According to HSE06 hybrid DFT, Fe3Co2 [P4/mmm, tetragonal] has a total magnetic moment per atom of 2.51 μ_B/atom. According to DFT-LDA, a (001) film of FeF2 (about 10 Å thick, with H for the outermost F) has a total magnetic moment per atom of 1.26 μ_B/atom. According to r2SCAN meta-GGA, Ag2MnAlS4 [C2, monoclinic] has a total magnetic moment per atom of 0.50 μ_B/atom. At the HSE06 hybrid DFT level, UPt [R-3m, rhombohedral] shows a total magnetic moment per atom of 0.67 μ_B/atom. As measured, UPt (CrB type, Cmcm) has a saturation moment per atom of 0.1 μB (approximate, magnetization). At the HISS level, CoFe3PtNi3 [Cm, monoclinic] shows a total magnetic moment per atom of 1.76 μ_B/atom. According to DFT (PBEsol), a (10-10)-oriented surface of Ag2PbMnCl6 [R-3, rhombohedral] (t_film = 7.7 Å) has a total magnetic moment per atom of 0.50 μ_B/atom. According to DFT (PBEsol), a (11-20)-oriented surface of MoCrC [P3m1, trigonal] (t_film = 5.9 Å) has a total magnetic moment per atom of 0.18 μ_B/atom. According to r²SCAN+rVV10, a (100)-oriented surface of BaCoSi [P4/nmm, tetragonal] (t_film = 9.7 Å) has a total magnetic moment per atom of 0.09 μ_B/atom.